DFT results

r²SCAN+rVV10 gives AgC2N2H4S (P-1) a conduction-band effective mass at 20° from [10−1] of 0.64 m_0, an effective mass of electrons in the [111] direction of 1.1 m_0 and a conduction-band effective mass at 25° from [1−10] of 4.4 m_0.
r²SCAN+U predicts that Rb₃V(PO₄)₂ (P-3m1) has a m_e* in the ab plane of 3.4 m_0.
r²SCAN+U+rVV10 predicts that MnBr₂·2H₂O (C2/m) has an electron effective mass m_e* at 26° from the (001) normal of 0.32 m_0, an electron effective mass along b of 0.39 m_0 and a m_e* at 26° from a of 0.40 m_0.
r²SCAN+rVV10 predicts that the potassium terbium thulium sulfide K₂TbTmS₄ (P2/m) has an electron effective mass along b of 0.50 m_0, a m_e* at 3° from a of 0.52 m_0 and an electron effective mass m_e* at 3° from the (001) normal of 0.74 m_0.
r²SCAN+rVV10 gives RbSnBrCl₂ (P2₁/m) a m_e* at 6° from a of 0.70 m_0, an electron effective mass along b of 2.6 m_0 and an electron effective mass m_e* at 6° from the (001) normal of 3.9 m_0.
r²SCAN predicts that the rubidium nickel selenide Rb₂Ni₃Se₄ (Fddd) has an electron effective mass along b of 0.99 m_0, an electron effective mass along the c axis of 1.2 m_0 and an electron effective mass m_e* along the a direction of 1.6 m_0.
r²SCAN+U predicts that the potassium strontium uranium chloride KSrUCl₆ (P-31c) has a m_e* in the ab plane of 18 m_0 and an electron effective mass along the c axis of 30 m_0.
r²SCAN predicts that LaWN3 (R3c) has a m_e* in the ab plane of 1.1 m_0 and an electron effective mass along the c axis of 0.96 m_0.